Crystal  Space group  Case  Method  Remark  Result
Sc4PtPd2Zn  C2/m  -  r2SCAN  -  density of states within about 0.4 eV of the Fermi level 0.654 states/eV per atom
CaMgAl₄  F4̄3m  Mg(Al) (q = 0) defect, 48 atoms per supercell  LDA  -  density of states within about 0.4 eV of the Fermi level 0.524 states/eV per atom
V₉W  P2₁/m  -  PBEsol  -  density of states within about 0.4 eV of the Fermi level 1.470 states/eV per atom; shear modulus (Hill average) 49.45 GPa; Young's modulus (Hill average) 137.5 GPa; Poisson's ratio (Hill average) 0.390; longitudinal speed of sound in a polycrystal 5.830 km/s; transverse speed of sound in a polycrystal 2.475 km/s
Pt₂CuZn  P4/mmm  Pd(Cu) defect, 1 of 8 replaced  HISS  -  density of states within about 0.4 eV of the Fermi level 0.305 states/eV per atom
Hf₂PdZnGe₂  Pmc2₁  -  r2SCAN+SOC  -  density of states within about 0.4 eV of the Fermi level 0.490 states/eV per atom
ScRhPtZn  F4̄3m  -  PBEsol  doubtful  density of states within about 0.4 eV of the Fermi level 0.377 states/eV per atom
YSc₂InN  P4/mmm  Vac(In) (q = 0) defect, 30 atoms per supercell  WC  -  density of states within about 0.4 eV of the Fermi level 0.679 states/eV per atom
HfZr2Ti2N5  I4mm  -  PBEsol  -  density of states within about 0.4 eV of the Fermi level 0.395 states/eV per atom
Ti₅Sn₃  P6₃/mcm  Rh(Ti) defect (8-fold site), 1 of 20 replaced  HSEsol  -  density of states within about 0.4 eV of the Fermi level 0.522 states/eV per atom
LaGa₃  P6₃/mmc  Pb(Ga) defect, 1 of 18 replaced  LDA  -  density of states within about 0.4 eV of the Fermi level 0.328 states/eV per atom
ordered Sn₀.₂₅Si₀.₇₅  P3m1  Vac(Si) (q = 0) defect (site 4 of 9), 36 atoms per supercell  r2SCAN  -  density of states within about 0.4 eV of the Fermi level 0.197 states/eV per atom
MgScPdNi  F-43m  neutral Sc-on-Mg antisite, 32-atom cell  GAM  -  density of states within about 0.4 eV of the Fermi level 0.694 states/eV per atom
NbIr₇  Fm3̄m  Vac(Ir) (q = 0) defect (next to 12 Ir), 32 atoms per supercell  r2SCAN+SOC  -  density of states within about 0.4 eV of the Fermi level 0.741 states/eV per atom
Sc₂AsTe  R3̄m  Se(Te) defect, 1 of 7 replaced  r2SCAN+SOC  -  density of states within about 0.4 eV of the Fermi level 0.448 states/eV per atom
TiNb2Ga4  I4/mmm  -  r2SCAN  -  density of states within about 0.4 eV of the Fermi level 0.381 states/eV per atom
Sc₆As₅Se  C2/m  Se(As) (q = 0) defect (site 3 of 3), 36 atoms per supercell  HSE06  -  density of states within about 0.4 eV of the Fermi level 0.204 states/eV per atom